Computed values

r²SCAN + Boltzmann transport with a constant relaxation time predicts that orthorhombic TaRhP (space group Pnma) (r2SCAN structure, axes b < a < c) (remark: this method missed its lab check on Hall coefficients for a constant mean free path) has an ordinary R_H at 295 K (H ∥ a, low-field limit, negative if electron-like) of -0.759 ×10⁻¹⁰ m³/C, an ordinary Hall coefficient for B ∥ b and ω_cτ ≪ 1 at 295 K (R_H < 0 for electrons) of -3.75 ×10⁻¹⁰ m³/C, a weak-field ordinary Hall constant at 295 K for a c-axis field (positive if hole-like) of -0.513 ×10⁻¹⁰ m³/C and a low-field ordinary Hall constant at 295 K, averaged over field directions (positive if hole-like) of -1.67 ×10⁻¹⁰ m³/C. r²SCAN + SOC + Boltzmann transport with a constant relaxation time predicts that tetragonal LaOsGe3 (space group I4mm) (r2SCAN structure) (remark: the same calculation in r2SCAN missed its lab check on Hall coefficients for a constant mean free path) has an ordinary R_H at 295 K (H ∥ a, low-field limit, negative if electron-like) of 4.07 ×10⁻¹⁰ m³/C, a weak-field ordinary Hall constant at 295 K for a c-axis field (positive if hole-like) of 3.26 ×10⁻¹⁰ m³/C and a low-field ordinary Hall constant at 295 K, averaged over field directions (positive if hole-like) of 3.80 ×10⁻¹⁰ m³/C. LAK + Boltzmann transport with a constant relaxation time gives cubic Li2AgSn (space group F-43m) (r2SCAN structure) (remark: the same calculation in r2SCAN missed its lab check on Hall coefficients for a constant mean free path) a weak-field ordinary Hall coefficient at 295 K of 2.11 ×10⁻¹⁰ m³/C. LAK + Boltzmann transport with a constant relaxation time predicts that hexagonal Lu5Ge3 (space group P63/mcm) (r2SCAN structure) (remark: the same calculation in r2SCAN missed its lab check on Hall coefficients for a constant mean free path) has an ordinary R_H at 295 K (H ∥ a, low-field limit, negative if electron-like) of -15.3 ×10⁻¹⁰ m³/C, a weak-field ordinary Hall constant at 295 K for a c-axis field (positive if hole-like) of -22.9 ×10⁻¹⁰ m³/C and a low-field ordinary Hall constant at 295 K, averaged over field directions (positive if hole-like) of -17.8 ×10⁻¹⁰ m³/C. HSE06 + Boltzmann transport with a constant mean free path predicts that hexagonal MgNi3B2 (space group P6422) (r2SCAN structure) (remark: the same calculation in r2SCAN missed its lab check; so anisotropic that a polycrystal's value can lie far from the mean) has an ordinary R_H at 295 K (H ∥ a, low-field limit, negative if electron-like) of 23.9 ×10⁻¹⁰ m³/C, a weak-field ordinary Hall constant at 295 K for a c-axis field (positive if hole-like) of -8.76 ×10⁻¹⁰ m³/C and a low-field ordinary Hall constant at 295 K, averaged over field directions (positive if hole-like) of 13.0 ×10⁻¹⁰ m³/C. PBEsol + Boltzmann transport with a constant relaxation time gives CoZn13 (space group C2/m) (r2SCAN structure, axes c < b < a) (remark: the same calculation in r2SCAN missed its lab check on Hall coefficients for a constant mean free path) a low-field ordinary Hall constant at 295 K, averaged over field directions (positive if hole-like) of 2.31 ×10⁻¹⁰ m³/C. HSE06 + Boltzmann transport with a constant relaxation time gives beta-Mn-type Mo3Re2C (r2SCAN structure) (remark: the same calculation in r2SCAN missed its lab check on Hall coefficients for a constant mean free path) a weak-field ordinary Hall coefficient at 295 K of -1.42 ×10⁻¹⁰ m³/C. PBEsol + Boltzmann transport with a constant mean free path gives cubic La4Rh3 (space group I-43d) (r2SCAN structure) (remark: the same calculation in r2SCAN missed its lab check) a weak-field ordinary Hall coefficient at 295 K of -1.70 ×10⁻¹⁰ m³/C. r²SCAN + SOC + Boltzmann transport with a constant relaxation time predicts that rhombohedral Ca2Pd3Ge (space group R-3m) (r2SCAN structure) (remark: the same calculation in r2SCAN missed its lab check on Hall coefficients for a constant mean free path; a component's sign depends on the scattering that is assumed) has an ordinary R_H at 295 K (H ∥ a, low-field limit, negative if electron-like) of -2.56 ×10⁻¹⁰ m³/C, a weak-field ordinary Hall constant at 295 K for a c-axis field (positive if hole-like) of -2.03 ×10⁻¹⁰ m³/C and a low-field ordinary Hall constant at 295 K, averaged over field directions (positive if hole-like) of -2.38 ×10⁻¹⁰ m³/C. PBEsol + Boltzmann transport with a constant mean free path gives tetragonal Pd5HgP (space group P4/mmm) (r2SCAN structure) (remark: the same calculation in r2SCAN missed its lab check; the mean Hall coefficient's sign depends on the scattering that is assumed) an ordinary R_H at 295 K (H ∥ a, low-field limit, negative if electron-like) of 1.26 ×10⁻¹⁰ m³/C, a weak-field ordinary Hall constant at 295 K for a c-axis field (positive if hole-like) of 0.870 ×10⁻¹⁰ m³/C and a low-field ordinary Hall constant at 295 K, averaged over field directions (positive if hole-like) of 1.13 ×10⁻¹⁰ m³/C. PBEsol + Boltzmann transport with a constant mean free path gives monoclinic IrBi2 (space group P21/c) (r2SCAN structure, axes b < a < c) (remark: the same calculation in r2SCAN missed its lab check; without dispersion, so weakly bound layers or chains may lie too far apart; so anisotropic that a polycrystal's value can lie far from the mean) a low-field ordinary Hall constant at 295 K, averaged over field directions (positive if hole-like) of -3.87 ×10⁻¹⁰ m³/C. r²SCAN + SOC + Boltzmann transport with a constant relaxation time gives Pt5Se4 (space group P21/c) (r2SCAN structure, axes b < a < c) (remark: the same calculation in r2SCAN missed its lab check on Hall coefficients for a constant mean free path) a low-field ordinary Hall constant at 295 K, averaged over field directions (positive if hole-like) of 0.255 ×10⁻¹⁰ m³/C. PBEsol + Boltzmann transport with a constant relaxation time predicts that tetragonal Cr5B3 (space group I4/mcm) (r2SCAN structure) (remark: the same calculation in r2SCAN missed its lab check on Hall coefficients for a constant mean free path) has an ordinary R_H at 295 K (H ∥ a, low-field limit, negative if electron-like) of -1.41 ×10⁻¹⁰ m³/C, a weak-field ordinary Hall constant at 295 K for a c-axis field (positive if hole-like) of -2.99 ×10⁻¹⁰ m³/C and a low-field ordinary Hall constant at 295 K, averaged over field directions (positive if hole-like) of -1.94 ×10⁻¹⁰ m³/C. PBEsol + Boltzmann transport with a constant mean free path gives Ca5Pd6Ge6 (space group Im-3m) (r2SCAN structure) (remark: the same calculation in r2SCAN missed its lab check; the mean Hall coefficient's sign depends on the scattering that is assumed) a weak-field ordinary Hall coefficient at 295 K of 3.82 ×10⁻¹⁰ m³/C. r²SCAN + SOC + Boltzmann transport with a constant mean free path predicts that tetragonal BaPd2Sb2 (space group P4/nmm) (r2SCAN structure) (remark: the same calculation in r2SCAN missed its lab check; so anisotropic that a polycrystal's value can lie far from the mean) has an ordinary R_H at 295 K (H ∥ a, low-field limit, negative if electron-like) of -1.30 ×10⁻¹⁰ m³/C, a weak-field ordinary Hall constant at 295 K for a c-axis field (positive if hole-like) of -1.57 ×10⁻¹⁰ m³/C and a low-field ordinary Hall constant at 295 K, averaged over field directions (positive if hole-like) of -1.39 ×10⁻¹⁰ m³/C. r²SCAN + Boltzmann transport with electron-phonon scattering predicts that Sn4P3 (space group R-3m) (remark: this method missed its lab check on Hall coefficients for a constant mean free path) has an ordinary R_H at 295 K (H ∥ a, low-field limit, negative if electron-like) of -2.74 ×10⁻¹⁰ m³/C, a weak-field ordinary Hall constant at 295 K for a c-axis field (positive if hole-like) of -2.23 ×10⁻¹⁰ m³/C, a low-field ordinary Hall constant at 295 K, averaged over field directions (positive if hole-like) of -2.57 ×10⁻¹⁰ m³/C and a μ_Hall (295 K, e-ph scattering only, from direction-averaged quantities) of 12 cm2/V·s.